DFT results

Task: estimate the r²SCAN+U result for tetragonal calcium yttrium molybdenum oxide CaYMoO4 (space group No. 91).
Answer: mass density 4.69 g/cm³ and energy relative to competing phases 40 meV per atom

Task: estimate the r²SCAN result for CsCoP (space group P4/nmm) (remark: the magnetic order is undecided).
Answer: magnetic moment 0.13 μ_B/atom

Q: What does r²SCAN give for tetragonal rhenium aluminum germanide ReAlGe (space group No. 107)?
A: The mass density is 11.13 g/cm³, the energy relative to competing phases is -23 meV per atom and the cohesive energy (E_coh) is 5.27 eV atom⁻¹.

Task: estimate the r²SCANh result for orthorhombic La3BN4 (space group No. 62).
Answer: calculated Eg 1.29 eV

Task: estimate the r²SCAN result for trigonal Li3YBi2 intermetallic (space group No. 164).
Answer: mass density 6.44 g/cm³, energy relative to competing phases -14 meV per atom, cohesive energy (E_coh) 3.05 eV atom⁻¹ and density of states at the Fermi level 0.016 per eV per atom

Q: What does r²SCAN+rVV10 give for Be3O(P2O7) (space group R3m)?
A: The magnetic moment is 0.00 μ_B/atom.

Task: estimate the r²SCAN result for monoclinic lithium nitride Li14N5 (space group No. 5).
Answer: formation energy per atom -0.40 eV atom⁻¹

Q: What does HSE give for trigonal LuHfN2Cl (space group No. 156)?
A: The calculated minimum direct band gap is 3.37 eV.

Q: What does r²SCAN give for tetragonal zirconium copper silicide Zr3Cu4Si6 (space group No. 139)?
A: The mass density is 5.95 g/cm³, the energy relative to competing phases is -13 meV per atom, the cohesive energy (E_coh) is 5.20 eV atom⁻¹ and the density of states at the Fermi level is 0.21 per eV per atom.

Task: estimate the r²SCAN+rVV10 result for LiAl2SbN4 (space group Pc).
Answer: formation energy per atom -0.90 eV atom⁻¹

Task: estimate the r²SCAN result for tetragonal Hf2OsIr5 intermetallic (space group No. 139).
Answer: calculated Eg 0.00 eV

Task: estimate the r²SCAN result for cubic mercury scandium aluminum fluoride Hg2ScAlF6 (space group No. 225).
Answer: magnetic moment 0.00 μ_B/atom

Q: What does r²SCAN+U give for orthorhombic strontium iron oxide Sr3FeO5 (space group No. 71)?
A: The cell volume per atom is 14.3 Å3/atom.

Q: What does HSE give for triclinic ScHfBr4F2 (space group No. 2)?
A: The calculated Eg is 0.40 eV.

Q: What does GGA-PBE give for beta-boric oxide?
A: The mass density is 3.01 g/cm³ and the cohesive energy (E_coh) is 6.71 eV atom⁻¹.
When it is measured, the density is 3.11 g/cm³ (B2O3-II). When B2O3 (phase not stated) is measured, the cohesive energy is 6.467 eV per atom (heats of formation).

Q: What does HSE give for PbHfF6 (space group Cmme)?
A: The calculated minimum direct band gap is 6.64 eV.

Q: What does r²SCAN+rVV10 give for rhombohedral Be11CAs6 (space group No. 146)?
A: The magnetic moment is 0.00 μ_B/atom.

Q: What does r²SCAN give for Hf2Co3BeSi4 (space group P-4m2)?
A: The formation energy per atom is -0.62 eV atom⁻¹.

Q: What does r²SCAN give for KAgBi2Se4 (space group R-3m)?
A: The mass density is 6.62 g/cm³, the energy relative to competing phases is 6 meV per atom and the cohesive energy (E_coh) is 2.92 eV atom⁻¹.

Task: estimate the r²SCAN+rVV10 result for tetragonal Fr2PdBr2Cl2 (space group No. 139).
Answer: mass density 5.59 g/cm³ and energy relative to competing phases 25 meV per atom

Q: What does r²SCAN give for orthorhombic KN5 (potassium pentazolate) (space group No. 63)?
A: The cell volume per atom is 16.5 Å3/atom.

Q: What does r²SCAN+U give for monoclinic nickel oxide Ni7O8 (space group No. 12)?
A: The mass density is 6.33 g/cm³, the energy relative to competing phases is 71 meV per atom and the density of states at the Fermi level is 0.16 per eV per atom.

Task: estimate the r²SCAN+rVV10 result for monoclinic Tl3BS3 (space group No. 11).
Answer: mass density 6.92 g/cm³, energy relative to competing phases -13 meV per atom and cohesive energy (E_coh) 3.74 eV atom⁻¹

Task: estimate the r²SCANh result for rhombohedral PbGeF6 (space group No. 166).
Answer: calculated Eg 7.09 eV

Q: What does r²SCAN give for trigonal tantalum vanadium carbide TaVC (space group No. 156)?
A: The bulk modulus K is 250 GPa.

Q: What does r²SCAN+rVV10 give for trigonal Lu3H2O3F (space group No. 156)?
A: The mass density is 9.47 g/cm³, the energy relative to competing phases is 23 meV per atom and the cohesive energy (E_coh) is 6.15 eV atom⁻¹.

Task: estimate the r²SCAN result for orthorhombic lanthanum iron germanide La2FeGe6 (space group No. 38).
Answer: mass density 6.52 g/cm³, energy relative to competing phases 92 meV per atom, cohesive energy (E_coh) 4.40 eV atom⁻¹ and density of states at the Fermi level 0.46 per eV per atom

Task: estimate the r²SCAN+U result for SrNiWO6 (space group P312).
Answer: magnetic moment 0.00 μ_B/atom

Q: What does r²SCAN give for cubic lithium calcium rhenium hydride LiCa2ReH6 (space group No. 225)?
A: The cell volume per atom is 9.8 Å3/atom.

Q: What does r²SCAN give for TiMn3Co4 (space group Im-3m)?
A: The largest local moment is 3.18 μ_B, the magnetic polarization J is 1.60 T, the absolute DOS spin polarization at EF is 78 % and the energetic preference for ferromagnetism over the lowest-lying alternative ordering is 127 meV per magnetic atom.

Task: estimate the GGA-PBE result for La3MnON4 (space group I4/mcm).
Answer: magnetic moment 0.00 μ_B/atom

Q: What does r²SCAN give for trigonal barium iridium oxide BaIr2O6 (space group No. 162)?
A: The largest local moment is 0.40 μ_B, the magnetic polarization J is 0.00 T, the absolute DOS spin polarization at EF is 0.0 % and the energetic preference for ferromagnetism over the lowest-lying alternative ordering is -12.5 meV per magnetic atom.